DFT results

Compound & Space group & System & Functional & Work function [eV] \\
\hline
(201)-oriented Ti3MgN4 surface & No. 65 & - & r2SCAN & 2.78 \\
(001)-oriented PtNi3Si4 surface & No. 11 & spin polarization neglected & r2SCAN & 4.72 \\
Nb3Pd & Cmmm & (112) surface & PBEsol & 4.57 \\
(211)-oriented CuHf2Si2 surface & No. 127 & - & r2SCAN & 4.08 \\
(015)-oriented Pd2Mo surface & No. 71 & - & r2SCAN+rVV10 & 4.90 \\
(10-12)-oriented Ti10Ge3As3 surface & No. 189 & - & r2SCAN & 4.12 \\
(001)-oriented GaCa2N surface & No. 63 & - & r2SCAN & 3.05 \\
(221)-oriented Al3Cr surface & No. 221 & - & r2SCAN & 4.33 \\